Calculated properties

crystal; case; method; remark; minimum log10 ratio of the uptake rate on Ru(0001) to that on SiO2 at 250 °C; minimum log10 ratio of the uptake rate on Ru(0001) to that on SiO2 at 350 °C; upper limit of log10 of the uptake rate on Ru(0001) over that on SiO2 at 250 °C; upper limit of log10 of the uptake rate on Ru(0001) over that on SiO2 at 350 °C
clean (0001) surface of ruthenium in comparison with amorphous SiO2 bearing 4.1 OH per square nanometer; "initial uptake of tricarbonyl(trimethylenemethane)ruthenium after the inhibitor benzenethiol (100 Pa; a full layer wherever it stays), precursor at 10 Pa"; transition-state theory on optB88-vdW//r²SCAN+rVV10 (no better than guessing on published processes); "r2SCAN+rVV10 missed its lab check on sticking probabilities; first steps on ideal surfaces, not a film's selectivity; one patch of a glass that a learned potential made; the limits are for a further step that takes 1 s or no time; the reference surface relaxed to a lower form; the slab has a lower form; this approach missed its lab check on selectivity; uptake on Ru(0001) is rough"; -3.0; -2.4; -0.7; 1.5